non-crystalline InGaZnO4 formed by cooling at 270 kelvin per picosecond, Ga atom (bonded to 4 O at 1.83 to 1.91 Å) (the higher in coupling of 2 such), defect-free, melt-quenched sample 7; LAK on r2SCAN geometries (remark: such values missed their lab check; a learned potential made the glass); ⁷¹Ga C_Q 20.2 MHz